First-principles data

Compound; Space group; Method; Remark; Energy to give off solid Te [eV per Te atom]
K2CaSc2Te5; R3m; r2SCAN; the crystal is unstable; 2.50